Task: estimate the HSE06 result for a Zn vacancy with added 2 H near the interface of amorphous Al2O3 on ZnO(11-20) (at a depth of 2.3 Å in the ZnO from interface 1) (remark: one site in one model; a metastable level; this method missed its lab check).
Answer: E_t − E_v (+2/+1), ZnO 1.31 eV and E_t − E_v (+1/0), ZnO 0.40 eV

Q: What does r2SCAN with half a core hole give for an O atom (neighbours In at 2.14 Å (which has 5 O), In at 2.14 Å (6 O), In at 2.23 Å (6 O), In at 2.30 Å (6 O)) in amorphous In-Zn oxide (In:Zn = 5:1) (defect-free, quenched sample 6, 1 eV broadening, energy scale calibrated to ZnO's measured peak) (remark: such values missed their lab check; a learned potential made the glass)?
A: The O K-edge XANES onset energy at σ = 0.25 Mb is 531.64 eV, the centroid energy of the O K-edge absorption spectrum between 528 and 548 eV is 538.19 eV, the E_peak (O K-edge XAS, peak 1 of 2) is 533.8 eV and the O K-edge NEXAFS peak energy (2nd peak out of 2) is 539.4 eV.

Q: What does r2SCAN+rVV10 give for the etch step (*Si)2CF2 + F(g) → (*Si)CF3 + *Si• (F• breaking the C-Si back bond, from the C side; once the site has reacted with 1 F2; C in place of the reacting Si atom) on silicon (100)-(2×1) with a single fluorine on each dimer atom (surface area of 1.18 nm² per cell) (remark: its electronic state is in doubt)?
A: The length of the newly formed C-F bond in the product is 1.36 angstrom.

Q: What does PBEsol ΔSCF on r2SCAN+rVV10 geometries give for a Cl atom (bonded to 2 Hf of the surface) of reacted GeCl4 (split into Cl3Ge (on Hf and O) and Cl (on Hf)) on pristine monoclinic HfO₂(1̄11) (surface coverage 0.76 nm⁻²) (remark: its lab check passed, but had no case like this; other products may be lower)?
A: The Cl 2p3/2 binding energy (referenced to the vacuum level of the adsorbate-free surface, calibrated to one measured line) is 203.57 eV.

Q: What does r2SCAN+rVV10 give for an N atom (bonded to 2 C and Si; N-C 1.46 to 1.47 Å, N-Si 1.72 Å) of intact adsorbed SiH2(NEt2)2 on Ru(0001), with a full layer of H in fcc hollows (coverage 0.63 per nm²) (remark: at best metastable, as a reacted form is lower)?
A: The height above the topmost non-hydrogen atom of the adsorbate-free surface is 3.5 angstrom.

Q: What does PBEsol ΔSCF on r2SCAN+rVV10 geometries give for a C atom (in C11H10Co2O5; bonded to 3 H and C; one of 3 alike) of the adsorbed product of the step CCTBA → CO* + C11H10Co2O5* (CCTBA dissociates at its Co-C bond) on adsorbate-free Al (111) facet (surface coverage 0.91 nm⁻²) (remark: its lab check passed, but had no case like this; the product may have lower forms)?
A: The BE(C 1s) relative to the Fermi edge with single-line experimental calibration is 284.62 eV.

Q: What does r²SCAN give for a Si_N-Hᵢ pair in β-Si₃N₄ (P6₃/m) (at the N site with 3 Si neighbors (average distance 1.74 Å), spin moment 0 μB in the +2 charge state and 1 μB in the +1 charge state, with the +2 charge state in a metastable structure) (remark: one charge is never the lowest (negative U); the pair isn't bound at some charges; such values missed their lab check)?
A: The relaxation energy in charge state +2, from the equilibrium geometry of charge state +1 is 1.24 eV, the dimensionless Huang–Rhys coupling constant S for the defect relaxing in charge state +2 from its charge +1 geometry is 27, the effective mode energy in charge state +2, one-dimensional +2/+1 configuration coordinate is 41 meV, the relaxation energy in charge state +1, from the equilibrium geometry of charge state +2 is 1.63 eV, the dimensionless Huang–Rhys coupling constant S for the defect relaxing in charge state +1 from its charge +2 geometry is 38 and the effective mode energy in charge state +1, one-dimensional +2/+1 configuration coordinate is 39 meV.

Task: estimate the r2SCAN + transition-state theory result for molecular N₂ at an interstitial site in a-In-Ga-O (In:Ga atomic ratio 1:1) (mean over sites beside voids) (remark: a learned potential made the glass; not checked against measurements; a lower hop is often missed; one hop doesn't show how mobile it is).
Answer: log10 of the lowest-energy-barrier N₂ hop rate per second at 100 °C (charge 0) -15.4, log10 of the lowest-energy-barrier N₂ hop rate per second at 250 °C (charge 0) -7.4 and log10 of the lowest-energy-barrier N₂ hop rate per second at 400 °C (charge 0) -3.0

Q: What does r²SCAN give for an O atom (bonded to 2 Ga and 1 Zn; 1.81 Å from the defect) at an O vacancy with one H 4.1 Å away (charge -1; as H on metal; the missing O was bonded to 2 Ga and 1 Zn; the metals nearest to the vacant site are Zn at 1.3 Å, Ga at 1.4 Å, Ga at 2.5 Å, Ga at 3.3 Å and Ga at 3.7 Å) in amorphous Ga-Zn oxide (Ga:Zn = 2:1) (remark: such values missed their lab check; a learned potential made the glass; metals trap two of the electrons; includes a lasting rearrangement of the glass)?
A: The nuclear quadrupole coupling constant C_Q of ¹⁷O is 5.07 MHz and the EFG tensor asymmetry is 0.72.

Q: What does RPBE ΔSCF on r2SCAN+rVV10 geometries give for a Cl atom (bonded to Si and Co of the surface) of reacted MoOCl4 (split into Cl2MoO (on Co and Si), Cl (on Si) and Cl (on Co and Si)) on clean Si-Co-Si trilayer-terminated CoSi₂(111) (surface coverage 0.91 nm⁻²) (remark: not checked against measurements; other products may be lower)?
A: The Cl 2p3/2 binding energy shift relative to Cl bonded to Mo in gas-phase MoOCl₄ (work function of the adsorbate-free surface added) is -1.77 eV.

Task: estimate the HISS result for a Si vacancy near the interface of Si3N4 on Si(111) (1.7 Å into the Si from interface 1, at a site bonded to 4 Si) (remark: one site in one model; a metastable level in HSE06; the defect moves or rebonds away from this site; the same calculation in HSE06 missed its lab check).
Answer: E_t − E_v (+2/+1), Si 0.23 eV

Task: estimate the r2SCAN+rVV10//rev-vdW-DF2 result for the reaction Me-amd* → CH3NC(CH3)NCH2* + H* on Al/Cu-terminated η2-CuAl(001) (axes b < c < a) (Me-amd: N,N'-dimethylacetamidinate) (remark: the same calculation in rev-vdW-DF2 missed its lab check).
Answer: activation energy (E_a) relative to the adsorbed reactant state 1.77 eV

Task: estimate the LAK on r2SCAN geometries result for a Ga atom (with a share of the trapped electrons; neighbours O at 1.85, 1.91 and 1.97 Å; nearest metal Zn at 2.51 Å; 4.21 Å from the defect) at interstitial H (charge -1; as a hydroxyl; nearest metals Ga at 2.4 Å, Ga at 2.6 Å, Zn at 2.6 Å, Ga at 2.7 Å and Zn at 2.9 Å) in amorphous Ga-Zn oxide (Ga:Zn = 5:1) (remark: such values missed their lab check; a learned potential made the glass; metals trap two of the electrons; includes a lasting rearrangement of the glass).
Answer: ⁷¹Ga quadrupole coupling constant (C_Q) -28.8 MHz and EFG tensor asymmetry 0.48

Task: estimate the rev-vdW-DF2 result for the band of the O-H stretch of hydrogen-bonded OH bonded to two Al and Hf (one mode per cell) at the reacting site after the step O-H* + O-Hf(OH)3* → (O)2Hf(OH)2* + H2O (earlier: HfCl4 binds at O-H and loses Cl as HCl, then H2O replaces the grafted group's Cl with OH, releasing HCl (three times)) on hydroxylated α-Al2O3(0001), with 15.3 bridging OH per nm² (1.4 nm² cell) (remark: not checked against measurements; the product may have lower forms).
Answer: surface-normal component of the infrared intensity per cell 1.3 km/mol

Task: estimate the PBEsol result for tetragonal intermetallic TaAl₃ (I4/mmm) (TiAl3-type (D022) structure, pulled in tension along [100] under a constant hydrostatic pressure of 4 GPa, other stresses allowed to relax, with stress and strain zeroed at the pressurized state) (remark: not checked against measurements; in r2SCAN an instability sets in before the peak).
Answer: ideal tensile strength σ_ideal at the first Cauchy stress maximum 22.2 GPa and engineering tensile strain at peak stress 13.8 %

Q: What does r2SCAN-D4//ωB97X-D3(BJ) give for the gas-phase dissociative ionization e⁻ + Mg(SiMe3)Cl → MgCl + SiMe3⁺ + 2 e⁻ (remark: not checked against measurements)?
A: The thermochemical threshold at 0 K is 8.47 eV.

Task: estimate the r²SCAN result for cubic AlSb (aluminum antimonide) (F4̄3m) (fully relaxed (111)[112̄] shear deformation) (remark: this method missed its lab check).
Answer: ideal shear strength τ_max (first peak of true stress vs. strain) 4.39 GPa and normalized ideal shear strength τ_max/G 0.163

Q: What does r2SCAN with HSE06 band edges give for Re on Zn's site in MgZn7Se8 (F-43m) (an ordered alloy, on the 4b site with 4 Se neighbours at a mean 2.47 Å) (remark: spin-orbit coupling matters here, and is left out; less sure for a partly filled d or f shell; the host's gap may be too narrow)?
A: The (2+/+) charge transition level above the VBM is 0.64 eV, the (2+/+) charge transition level below the CBM is 1.86 eV, the (+/0) charge transition level above the VBM is 1.68 eV and the (+/0) charge transition level below the CBM is 0.82 eV.

Q: What does LAK on r2SCAN geometries give for an O atom (bonded to 1 In, 2 Ga and 1 Zn; 3.28 Å from the defect) at an O vacancy (charge 0; the missing O was bonded to 2 In, 1 Ga and 1 Zn; nearest metals Ga at 1.5 Å, In at 2.1 Å, In at 2.6 Å, Zn at 2.9 Å and Zn at 3.0 Å) in non-crystalline In–Ga–Zn oxide with [In]:[Ga]:[Zn] = 3:2:1 (remark: such values missed their lab check; a learned potential made the glass)?
A: The nuclear quadrupole coupling constant C_Q of ¹⁷O is 1.46 MHz.

Q: What does r²SCAN give for Cu on Si's site at the C core of the Frank partial of vacancy type in SiC (P63mc) (4H polytype, Burgers vector 1/4[0001], line along ⟨11-20⟩, fault plane (0001), lowest core structure found, one defect per 12.3 Å of line) (remark: this method missed its lab check in Si; the clean core has a lower form, which was corrected for; the core shifts or is rebuilt, so it depends on the defects' spacing)?
A: The defect–dislocation binding energy for q = -1, positive for attraction is 2.88 eV, the defect–dislocation binding energy for q = +1, positive for attraction is 4.09 eV and the defect–dislocation binding energy for q = 0, positive for attraction is 2.89 eV.

Task: estimate the HISS result for hydrogen at an interstitial site near the junction of orthorhombic-phase Hf₀.₅Zr₀.₅O₂(100) and amorphous Al₂O₃ (0.1 Å into the amorphous Al2O3 from interface 1, bonded to 1 O at charge +1, bonded to 2 Al at charge -1, Fermi level at the VBM of orthorhombic Hf0.5Zr0.5O2, against H2 molecules) (remark: one site in one model; the H stays a proton, with its electrons on the stack's own atoms; not checked against measurements).
Answer: formation energy for a defect charge of 0 2.07 eV

Q: What does TASK on r2SCAN geometries give for bulk InP (F-43m) in which 1.56% of the indium sites are occupied by carbon (impurity density 3.1×10²⁰ cm⁻³) (periodic neutral dopants, r2SCAN+rVV10 lattice of the undoped material, dopant site symmetry 3m, SOC not included) (remark: not checked against measurements; another form is close in energy, and other methods may prefer it; the conduction band edge is ill-defined)?
A: The energy shift upon doping of the lowest majority-spin level of the split conduction band minimum is -0.379 eV, the lowest majority-spin CBM sublevel spectral weight is 43 %, the dopant-induced energy shift of the second-lowest level arising from conduction-band-edge splitting in the majority-spin channel is 0.225 eV and the spectral weight of the second-lowest level into which the conduction band edge splits, majority spin is 51 %.

Task: estimate the PBE0-D3(BJ)/SMD//B3LYP-D4 result for Si-O scission by HF(aq) + H₃O⁺(aq) in SiF₃-OZr(OH)₃ (Zr silicate cluster) (associative mechanism, 3 additional explicit waters, preformed etchant complex at 1 mol/L) (remark: this method missed its lab check; the change with temperature is unreliable; the metal has fewer neighbors than in many solids, so may react far more easily than its film; the metal may hold too few waters; forms with a further bridge, which can be much lower, were left out).
Answer: log10 of the Eyring rate constant per bond (s⁻¹) at 80 °C and 1 M preassociated etchant 6.5

Q: What does DD-PBE0 on HSE06 geometries give for a Ga_Mg-Li_Mg pair in MgO (magnesium oxide) (charge -1, spin 1/2, about C2v symmetry, nucleus: Mg with 6 O at 2.07 to 2.14 Å, 4.09 Å from the atom with the most spin, mean of 2 alike) (remark: this charge is never the stable one)?
A: The ²⁵Mg quadrupolar coupling constant C_Q is -0.94 MHz and the local spin population from Voronoi analysis is 0.008 electrons.